{"formula": "second transition state in the aqueous cleavage of the Si-Si bond of Si(OH)3-SiH3 (a cluster model of silicon) by HF2⁻", "case": "3 further explicit waters, etchant at 1 mol/L, associative path; at this point: Si-Si breaks and H transfer", "xc": "ωB97M-V/SMD//B3LYP-D4", "Wiberg index of the scissile Si–Si bond to the leaving group": 0.14, "intrinsic atomic orbital partial charge on the central silicon atom [e]": 1.96, "IAO partial charge of the leaving silicon atom [e]": -0.31}
{"formula": "transition state in the aqueous cleavage of the Si-Si bond of Si(SiH3)2(OH)-SiH3 (a cluster model of silicon) by water", "case": "1 further explicit water, in pure water, direct path with no adduct; at this point: Si-O forms, Si-Si breaks and H transfer", "xc": "ωB97M-V/SMD//B3LYP-D4", "Wiberg index of the scissile Si–Si bond to the leaving group": 0.20, "intrinsic atomic orbital partial charge on the central silicon atom [e]": 0.98, "IAO partial charge of the leaving silicon atom [e]": -0.20, "Si-O Wiberg bond order (forming bond)": 0.56}
{"formula": "the intermediate in the aqueous oxidation of the Si-Si bond of SiH-Si at a corner of a ten-atom cage cut from silicon and capped with H, as on a (111) face (a cluster model of silicon) by HO2⁻", "case": "3 further explicit waters, etchant at 1 mol/L, multistep oxidation; at this point: with the bond whole", "xc": "ωB97M-V/SMD//B3LYP-D4", "Wiberg index of the scissile Si–Si bond to the leaving group": 0.91, "intrinsic atomic orbital partial charge on the central silicon atom [e]": -0.01, "IAO partial charge of the leaving silicon atom [e]": 0.58}
{"formula": "intermediate in the aqueous oxidation of the Si-Si bond of Si(SiH3)(OH)F-SiH3 (a cluster model of silicon) by H2O2", "case": "3 further explicit waters, etchant at 1 mol/L, multistep oxidation; at this point: adduct", "xc": "ωB97M-V/SMD//B3LYP-D4", "Wiberg index of the scissile Si–Si bond to the leaving group": 0.88, "intrinsic atomic orbital partial charge on the central silicon atom [e]": 1.14, "IAO partial charge of the leaving silicon atom [e]": 0.30}
{"formula": "intermediate in the aqueous oxidation of the Si-Si bond of Si(SiH3)F2-SiH3 (a cluster model of silicon) by HOCl", "case": "3 further explicit waters, etchant at 1 mol/L, multistep oxidation; at this point: adduct", "xc": "ωB97M-V/SMD//B3LYP-D4", "Wiberg index of the scissile Si–Si bond to the leaving group": 0.88, "intrinsic atomic orbital partial charge on the central silicon atom [e]": 1.16, "IAO partial charge of the leaving silicon atom [e]": 0.32, "WBI of the newly formed Si–O bond": 0.46}
{"formula": "first intermediate in the aqueous cleavage of the Si-Si bond of SiH(SiH3)2-SiH3 (a cluster model of silicon) by NH2O⁻", "case": "3 further explicit waters, etchant at 1 mol/L, associative path; at this point: adduct", "xc": "ωB97M-V/SMD//B3LYP-D4", "Wiberg index of the scissile Si–Si bond to the leaving group": 0.77, "intrinsic atomic orbital partial charge on the central silicon atom [e]": 0.32, "IAO partial charge of the leaving silicon atom [e]": 0.17, "WBI of the newly formed Si–O bond": 0.35}
{"formula": "intermediate in the aqueous oxidation of the Si-Si bond of Si(SiH3)2(OH)-SiH3 (a cluster model of silicon) by H2O2 with NH3", "case": "3 further explicit waters, etchant at 1 mol/L, its parts already together, multistep oxidation; at this point: adduct", "xc": "ωB97M-V/SMD//B3LYP-D4", "Wiberg index of the scissile Si–Si bond to the leaving group": 0.92, "intrinsic atomic orbital partial charge on the central silicon atom [e]": 0.58, "IAO partial charge of the leaving silicon atom [e]": 0.32}
{"formula": "transition state in the aqueous oxidation of the Si-Si bond of Si(SiH3)2(OH)-SiH3 (a cluster model of silicon) by H2O2 with HF", "case": "3 further explicit waters, etchant at 1 mol/L, its parts already together, one-step oxidation; at this point: 2 Si-O bonds form, Si-Si breaks, O-O breaks and 3 H transfers", "xc": "ωB97M-V/SMD//B3LYP-D4", "Wiberg index of the scissile Si–Si bond to the leaving group": 0.70, "intrinsic atomic orbital partial charge on the central silicon atom [e]": 0.72, "IAO partial charge of the leaving silicon atom [e]": 0.27, "Si-O Wiberg bond order (forming bond)": 0.53}